Calculated properties

- titanium in P63/mmc, #194, interstitial chromium diffusion: RPBE on r²SCAN geometries (remark: the same calculation in r2SCAN missed its lab check; a lower path may be missing) energy of the highest saddle above the substitutional guest 1.44 eV
- 3C-silicon carbide in F-43m, #216, tungsten substitutional on silicon (W_{Si}), 3C polytype, charge 0, spin 1, about Td symmetry, nucleus: W with 4 C at 2.03 Å, part of the defect and with the most spin: r²SCAN on HSE06 geometries net spin on the atom (in its Voronoi cell) 1.372 electrons
- clean Rh(111) surface, band of the antisymmetric N-C stretch of CH3 bonded to N (mixed with the rock of CH3 bonded to N; the lower in wavenumber of 2 such; one mode per cell) at the reacting site before the step NMe2* + H* → HNMe2 (earlier: HNMe2 dissociates at a bond to H), 1.0 nm² cell: GGA-PBEsol mean length of the stretching bonds 1.460 Å
- clean Ge(111)-(2×2) with adatoms, reaction Si4H10(g) → Si2H5* + Si2H5* (dissociative adsorption; Si2H5 goes to the Ge rest atom and Si2H5 to the Ge adatom) at an adatom and the nearest rest atom (bare Ge and bare Ge), 1.66 nm² cell: r²SCAN+rVV10 Si-Ge distance at the transition state (a bond that the reaction forms, shorter of two) 2.69 Å, Si-Ge distance at the transition state (a bond that the reaction forms, longer of two) 2.79 Å, Si-Si distance at the transition state (a bond that the reaction breaks) 2.58 Å, lower bound on the transition state's imaginary frequency 175 cm-1
- AlCTi2 in P63/mmc, #194, interstitial antimony diffusion: r2SCAN meta-GGA magnetic moment of Sb (at the transition state) 0 μB, relaxation volume (at the transition state) 17.9 Å³, shortest Sb-Al distance (at the transition state) 2.55 Å, shortest Sb-Ti distance (at the transition state) 2.80 Å
- amorphous InZnO_x (In/Zn = 2/1), O atom (of a hydroxyl; neighbours Zn at 1.99 Å (which has 4 O), In at 2.15 Å (5 O), Zn at 2.32 Å (5 O); H at 0.987 Å; 0.99 Å from the defect) at interstitial H (charge +1; as a hydroxyl; nearest metals Zn at 2.3 Å, Zn at 2.4 Å, In at 2.7 Å, Zn at 2.9 Å and In at 2.9 Å): r²SCAN ΔSCF (remark: a learned potential made the glass; without the cell's charged background, about 0.2 eV higher per unit of positive charge) core-level O 1s binding-energy shift (relative to its element's mean in the defect-free film) 1.80 eV
- the reaction WOF4(g) + 3/2 N2H4(g) → W(s) + 3/2 N2(g) + H2O(g) + 4 HF(g): optB88-vdW//rev-vdW-DF2 (remark: this method missed its lab check, putting depositions too far uphill) electronic reaction energy 2.01 eV, reaction free energy with each gas at 1 bar (200 °C) -0.92 eV, reaction free energy with each gas at 1 bar (300 °C) -1.46 eV, reaction free energy with each gas at 1 bar (400 °C) -2.01 eV
- Ti3SiC2 in P63/mmc, Cd migration by the vacancy mechanism, on Si's site, paired with a vacancy of Si: optB86b-vdW on r²SCAN geometries (remark: not checked against measurements) solute-vacancy binding energy (positive if they attract) -0.03 eV
- β-Si3N4(0001) with 6.0 NH2 and 6.0 NH per nm², band of the symmetric N-H stretch of NH2 bonded to Hf (3 modes per cell) at the reacting site before the step N-H* + N-Hf(NH2)3* → (N)2Hf(NH2)2* + NH3 (earlier: HfCl4 binds at N-H and loses Cl as HCl, then NH3 replaces the grafted group's Cl with NH2, releasing HCl (three times)), 1.5 nm² cell: rev-vdW-DF2 (remark: not checked against measurements) infrared intensity (per cell, field normal to the surface) 0.4 km/mol
- amorphous GaZnO_x (Ga/Zn = 2/1), O atom (bonded to 3 Ga; 3.14 Å from the defect) at interstitial H (charge -1; as H on metal; nearest metals Ga at 1.6 Å, Ga at 3.3 Å, Ga at 3.4 Å, Ga at 3.5 Å and Ga at 3.5 Å): HSE06 on r²SCAN geometries (remark: such values missed their lab check; a learned potential made the glass; usually not the lowest form at this charge) quadrupole coupling C_Q of ¹⁷O 6.19 MHz
- gas-phase ion-pair formation e⁻ + ZnEt(iPr) → Zn(iPr)⁺ + C2H5⁻ + e⁻: CCSD(T)//ωB97X-D3(BJ) (remark: not checked against measurements) thermochemical threshold energy at 0 K 9.82 eV
- bare tetragonal SrTiO3(001), SrO-ended, ordered monolayer of the amine C4H11N (R-NH2 → RNH2*, R = butyl), 4.95 molecules per nm², 3 per cell: optB88-vdW on rev-vdW-DF2 geometries (remark: this kind of calculation missed its lab check; such changes were mostly too negative) change in work function on coating (the step in the vacuum level, with no band bending) -0.31 eV
- glassy Sc2O3, one H2 molecule, at one cell's lowest site, centred 2.01 Å from the nearest atom of the undisturbed glass, closest contact H to O 1.98 Å: r²SCAN on r²SCAN+rVV10 geometries (remark: not checked against measurements; a learned potential made the glass; for the intact gas, which may also react with the glass) solution energy (from the free gas, negative if bound) 0.53 eV
- amorphous 3:2:1 indium-gallium-zinc oxide, In atom (bonded to 6 O; 3.66 Å from the defect) at an O vacancy holding one H (charge +1; as H on metal; the missing O was bonded to 2 In, 1 Ga and 1 Zn; nearest metals Ga at 1.8 Å, Zn at 2.1 Å, In at 2.2 Å, In at 2.5 Å and In at 3.4 Å): r2SCAN meta-GGA (remark: such values missed their lab check, which had only other elements; a learned potential made the glass) quadrupole coupling C_Q of ¹¹⁵In 261 MHz, field-gradient asymmetry η 0.57
- β-gallium oxide, complex of a beryllium substitutional on gallium and a germanium substitutional on gallium (Be_{Ga}–Ge_{Ga}), charge +1, at a 4-fold site of Ga, C1 symmetry: HSE06 at r²SCAN's lattice mean distance from Be to 2 O neighbours (for the defect's Be) 1.622 Å
- hexagonal lanthanum oxide, complex of an yttrium substitutional on lanthanum and an oxygen vacancy defect (Y_{La}–Vac_{O}), in its lowest form at each charge: DD-r²SCAN (remark: the supercell may bias an open shell's anisotropy; not checked against measurements) slope of the formation energy with tensile biaxial strain in the (001) plane (charge +1, Fermi level at the valence band top) 23 meV/%, slope of the formation energy with tensile strain under uniaxial stress along [100] (charge +1, Fermi level at the valence band top, minimum over orientations) -1 meV/%, slope of the formation energy with tensile strain under uniaxial stress along [100] (charge +1, Fermi level at the valence band top, maximum over orientations) 15 meV/%